* ordered NiP0.5As0.5 [Amm2]: PET-OMat-S (machine-learned potential) E_f -0.34 eV/atom
* Cd4SnSiO8 [I-4], +0.75% uniaxial strain along [001]: PBE mean atomic volume 15.2 A^3/atom